DFT results

r2SCAN meta-GGA run on monoclinic HfO2 (P21/c), interstitial C, net spin 1 μB at charge -3 and 0 μB at charge -4, in a metastable form at charge -3 (remark: one charge is never the lowest (negative U); the same atoms are lower as another defect; the host also self-traps holes; such barriers missed their lab check, and real ones can be far lower) finished: Marcus hole-capture barrier, q = -4 = 0.79 eV